the reaction Al(N(CH3)2)3Cl* → Al(N(CH3)2)2Cl* + N(CH3)2* on Al/Ru-terminated RuAl(110)
functional: rev-vdW-DF2
remark: this method puts whole depositions too far uphill
ΔE of reaction with adsorbates at infinite separation: -0.45 eV

InP (F-43m), ordered alloy with Si substituting for 1 of 8 P atoms, cell formula In$_{8}$P$_{7}$Si, SG F-43m, charge 0, shear plane (111), shear direction [11-2], other σ$_{ij}$ = 0
functional: DFT (r2SCAN)
ΔV/V$_{0}$ at shear strain γ = 42%: -6.2 %

Ni2Si (Pnma), B trapped at a vacancy of Si
functional: r2SCAN+rVV10 on rescaled r2SCAN geometries
remark: not checked against measurements
log₁₀ c$_{v}$ for 50% B trapping at 100 °C (c$_{v}$ in vacancies per host atom): -42.7
log₁₀ c$_{v}$ for 50% B trapping at 400 °C (c$_{v}$ in vacancies per host atom): -23.9
log₁₀ c$_{v}$ for 50% B trapping at 800 °C (c$_{v}$ in vacancies per host atom): -15.3

alpha-quartz SiO$_{2}$, $\mathrm{B_{Si}}$–$\mathrm{K_{i}}$, charge +1, spin 1/2, about C1 symmetry, nucleus: O with 2 Si at 1.59 to 1.62 Å, 2.6 Å from the atom with the most spin
functional: DD-PBE0 on HSE06 geometries
¹⁷O A$_{iso}$: -2.62 MHz
anisotropic part b of the ¹⁷O hyperfine interaction (A∥ = a$_{iso}$ + 2b): -2.61 MHz
nuclear quadrupole coupling constant of ¹⁷O: -5.03 MHz
Voronoi spin population of the atom: 0.011 electrons

SiH$_{3}$CH$_{3}$(ads) → SiH$_{2}$CH$_{3}$(ads) + H(ads) on Mo$_{3}$Si(110) (Si termination, Br precoverage 7.4 nm⁻²), lateral cell area: 1.35 nm²
functional: RPBE//rev-vdW-DF2
remark: the layer rearranges into a higher form than its reference, and a lower one may exist; it binds differently on the clean surface
transition-state destabilization relative to the clean surface, both energies referenced to the gas (positive = less stable): 2.37 eV

aminated monoclinic HfO2(001), with 3.8 bridging NH2 and 3.8 bridging OH per nm², reaction N-H* + MoO2Cl2 → N-MoO2Cl* + HCl (first ligand exchange), lateral cell area of 1.06 nm²
functional: r2SCAN+rVV10
remark: this method missed its lab check on barriers; a higher saddle may lie on the way; a lower path may exist; the path ends above the lowest product, and the step's own rise may be far lower
overall kinetic barrier for reaction and desorption (largest cumulative climb between any state and a later one): 2.11 eV

CH$_{3}$NCH* dissociation to CH$_{2}$NCH* + H* at the (111) surface of platinum
functional: harmonic transition-state theory on r2SCAN+rVV10//rev-vdW-DF2
remark: the same calculation in rev-vdW-DF2 missed its lab check on barriers
log10 of the rate constant of the forward reaction in s⁻¹ at 200 °C: 5.2
log10 of the rate constant of the forward reaction in s⁻¹ at 300 °C: 6.4
log10 of the rate constant of the forward reaction in s⁻¹ at 400 °C: 7.3
log10 of the reverse rate constant in s⁻¹ at 300 °C, per site at unit coverages: 6.9

Ge$_{4}$Se$_{3}$S (P-1), $\mathrm{Li_{i}}$, ordered compound, μ$_{i}$ set to the pure elements
functional: rev-vdW-DF2 with HSE06 band edges
remark: a lower state may be missing; not checked against measurements
defect formation energy at mid-gap: -0.73 eV
equilibrium charge state for a mid-gap Fermi level: 1 e

TiAl (P4/mmm), L10 structure, in biaxial tension in (110), equal strains in the plane, free along its normal
functional: DFT (r2SCAN)
remark: past the first instability in r2SCAN
perpendicular strain ε$_{⊥}$ at an in-plane biaxial strain of 6%: -3.3 %
perpendicular strain ε$_{⊥}$ at an in-plane biaxial strain of 8%: -4.1 %
perpendicular strain ε$_{⊥}$ at an in-plane biaxial strain of 10%: -4.8 %
perpendicular strain ε$_{⊥}$ at an in-plane biaxial strain of 12%: -5.5 %
perpendicular strain ε$_{⊥}$ at an in-plane biaxial strain of 14%: -6.1 %
perpendicular strain ε$_{⊥}$ at an in-plane biaxial strain of 16%: -6.8 %

EtOH adsorbed on hydroxylated MgO(111), with 13.1 bridging OH per nm², coverage 1.09 per nm², intact
functional: HSE06-D3//r2SCAN+rVV10
remark: not checked against measurements
adsorption energy (negative if bound): -0.67 eV

α-MoTe$_{2}$, $\mathrm{Ga_{Mo}}$
functional: r2SCAN+rVV10 with HSE06 band edges
remark: a charge may not be stable; this method missed its lab check
lower end of the stable charge-state range: -2 e

amorphous In-Ga oxide (In:Ga = 2:1), O atom (bonded to 3 In and 1 Ga; 3.65 Å from the defect) at interstitial H (charge -1; as H on metal; nearest metals In at 1.8 Å, In at 2.0 Å, Ga at 2.4 Å, Ga at 3.3 Å and Ga at 3.6 Å)
functional: DFT (r2SCAN)
remark: not checked against measurements; a learned potential made the glass; usually not the lowest form at this charge; without the cell's charged background, about 0.2 eV higher per unit of positive charge; with the core hole its sign may differ
initial-state O 1s core-level binding energy shift relative to the O average in the defect-free film: -0.11 eV
initial-state oxygen 1s core-electron binding energy minus that of the same atom without the defect: 0.18 eV

β-Ga$_{2}$O$_{3}$, $\mathrm{F_{O}}$–$\mathrm{Li_{Ga}}$, charge 0, spin 1/2, on the Ga site with 4 O at a mean 1.84 Å and the O site with 3 Ga at a mean 1.91 Å, about C1 symmetry, nucleus: Ga with 4 O at 1.82 to 1.89 Å, 1.89 Å from the atom with the most spin
functional: r2SCAN on HSE06 geometries
remark: the isotropic part lacks core polarization; in a test radical the isotropic part was over 25% off the all-electron value
Fermi contact term for ⁶⁹Ga: -82.2 MHz
b(⁶⁹Ga) (axial hf term, A∥ = a + 2b): 1.44 MHz

gaseous Au(CO), name: carbonylgold
functional: binary-encounter-Bethe (BEB) theory on G0W0 levels//ωB97X-D3(BJ)
remark: not checked against measurements
total electron-impact ionization cross section Q$_{ion}$(50 eV): 9.21 Å²
total electron-impact ionization cross section Q$_{ion}$(70 eV): 9.78 Å²
total electron-impact ionization cross section Q$_{ion}$(100 eV): 9.69 Å²
total electron-impact ionization cross section Q$_{ion}$(200 eV): 8.01 Å²
total electron-impact ionization cross section Q$_{ion}$(500 eV): 4.91 Å²
total electron-impact ionization cross section Q$_{ion}$(1000 eV): 3.03 Å²

a 4-atom Bi cluster on monolayer 1T-SnS2, lowest form found, unreacted with the surface
functional: r2SCAN+rVV10
remark: this method missed its lab check; the intact adatom is only metastable
E$_{b}$/n relative to isolated adatoms (positive = attractive): 1.50 eV
detachment energy of one atom to an isolated adatom: 2.27 eV

all-amorphous ZrO$_{2}$-on-Al$_{2}$O$_{3}$ stack, O atom (bonded to 3 Zr at 2.04 to 2.23 Å; 2.0 Å from the defect's centre; 1.0 Å into the amorphous ZrO2 from the interface) at an O vacancy (charge +2; 1.8 Å into the amorphous ZrO2 from the interface) in a stack
functional: r2SCAN ΔSCF on HSE06 geometries
remark: atoms' shifts narrowly missed their lab check; one small model of the interface; includes a wider rearrangement of the stack
O 1s CLS vs. the same atom with the defect absent: 0.70 eV